Computed values

FeCoPt2 (P4/mmm) by DFT (r2SCAN) -> calculated E$_{g}$ 0.0 eV
Pt5ZnSe (P4/mmm) by DFT (r2SCAN) -> density 16.55 g/cm3, energy relative to competing phases 137 meV/atom, energy of cohesion 4.83 eV atom⁻¹, density of states at the Fermi level 0.38 per eV per atom
Si2(CN2)N2 (Aea2), neutral Si vacancy, Si-rich by DFT (r2SCAN) -> formation energy E$_{f}$ 9.6 eV
Y$_{20}$Zr$_{9}$N$_{32}$ (R32) by hybrid DFT (HSE06) -> calculated smallest direct band-gap energy E$_{g}$,dir 1.56 eV, density 5.81 g/cm3, energy relative to competing phases 34 meV/atom
Pt$_{14}$CuGe (P2/m) by DFT (r2SCAN) -> density 19.77 g/cm3, energy relative to competing phases 39 meV/atom, energy of cohesion 5.54 eV atom⁻¹, density of states at the Fermi level 1.33 per eV per atom
Cd3I5 (C2/m) by r2SCANh -> net magnetic moment μ 0.0 μB/atom
AgFeSe$_{2}$ (Ibam) by DFT (r2SCAN) -> net magnetic moment μ 0.0 μB/atom
CrRuB$_{8}$ (P2$_{1}$2$_{1}$2) by DFT (r2SCAN) -> atomic volume 8 A^3/atom
CaN$_{7}$ (Fmmm) by DFT (r2SCAN) (remark: the magnetic order is undecided) -> site magnetic moment (max.) 0.12 μB, magnetic polarization J 0.03 T, abs(P(E$_{F}$)) 6 %
Tl$_{5}$GaS$_{4}$ (Pmmn) by an optimally tuned hybrid with spin-orbit coupling -> calculated E$_{g}$ 1.5 eV
CrSnAsO$_{6}$ (P4$_{2}$nm) by hybrid DFT (HSE06) -> E$_{f}$ -1.7 eV atom⁻¹
bismuth selenochloride (Pnma), (101) surface plane by DFT (r2SCAN) -> surface energy γ 0.1 J/m²
Mo3GaSi5 (P2) by DFT (r2SCAN) -> net magnetic moment μ 0.0 μB/atom
Pa2AlC (P63/mmc), (10-11) surface by DFT (r2SCAN) -> electron work function 3.0 eV
Nb$_{4}$CuC$_{3}$Bi (P3m1) by DFT (r2SCAN) -> density 8.83 g/cm3, energy relative to competing phases 159 meV/atom, energy of cohesion 6.45 eV atom⁻¹, density of states at the Fermi level 0.59 per eV per atom
WSi$_{2}$O$_{7}$ (Pmma) by hybrid DFT (HSE06) -> calculated smallest direct band-gap energy E$_{g}$,dir 4.59 eV